DFT results

α-cristobalite SiO$_2$(101) slab bearing 4.9 single silanols (≡Si-OH) per square nanometer of surface, band of the Si-O stretch of OH bonded to Si (mixed with the motion of the slab's own bonds; the higher in wavenumber of 2 such; one mode per cell) at the reacting site after the step O-H* + SiMe2(NMe2)2 → O-SiMe2(NMe2)* + HNMe2, 1.6 nm² cell / DFT-PBEsol (remark: the product may have lower forms) / average interatomic distance in the bonds that stretch 1.624 Å
Si(001)-2×1 with adsorbed H on all spectator sites, band of the Si-H stretch of SiH2 bonded to C and Cl (2 modes per cell) at the reacting site after the step SiH2Cl2(g) → SiH2Cl* + Cl* (at the two atoms of one dimer (bare Si and bare C)), 2.4 nm² cell / DFT-PBEsol (remark: the product may have lower forms) / average interatomic distance in the bonds that stretch 1.505 Å
β-Si$_3$N$_4$(0001) with 6.0 NH$_2$/nm² and 6.0 NH/nm², band of the symmetric Mo-Cl stretch of Cl bonded to Mo (one mode per cell) at the reacting site before the step N-MoCl4* + NH3 → N-MoCl3(NH2)* + HCl (earlier: MoCl5 binds at N-H and loses Cl as HCl; one surface proton had also moved), 1.5 nm² cell / rev-vdW-DF2 / average interatomic distance in the bonds that stretch 2.354 Å
hydroxylated alpha-Al$_2$O$_3$ (0001) carrying 15.3 × 10¹⁴ bridging OH/cm², band of the C-C stretch of CH bonded to two C and Hf (mixed with the bend of CH bonded to two C and Hf; the highest in wavenumber of 4 such; one mode per cell) at the reacting site after the step O-H* + Hf(MeCp)2Me(OMe) → O-Hf(MeCp)2(OMe)* + CH4, 1.4 nm² cell / DFT-PBEsol (remark: the product may have lower forms) / average interatomic distance in the bonds that stretch 1.417 Å